At the r2SCAN level, CuAu-I-type Ga$_2$SbAs shows an E$_g$ at 300 K (r2SCAN+rVV10) of 0.20 eV. In experiments on GaAs0.5Sb0.5 (alloy, F-43m), the band gap is 0.81 eV.
According to r2SCAN, CuAu-I ordered InGaAs2 (P-4m2) has an E$_g$ at 300 K (r2SCAN+rVV10) of 0.25 eV. As measured, Ga0.5In0.5As (alloy) has a band gap of 0.8 eV (polycrystal, 100 K, direct, n = 5e16 to 2.5e18 cm-3, photoconductivity).